Computed values

Calculations on N_O in monoclinic hafnium(IV) oxide (threefold O site, charge +4, 1 unpaired electron, N relaxed off the site, like an interstitial beside a vacancy, no free-carrier scattering, 1e20 defects/cm³, 300 K, relaxation-time approximation) with PBEsol (partly with r2SCAN force constants) + T-matrix and Boltzmann transport (remark: the same calculation in r2SCAN missed its lab check on dopants that give free carriers; the defect's scattering is probably a little low; leaves out scattering by the defect's spin or reorientation; the host's anharmonic force constants fit less well than usual) yield a phonon frequency at 50% cumulative lattice thermal conductivity of 2.0 THz and a MFP below which phonons contribute 50% of the lattice thermal conductivity of 37 nm.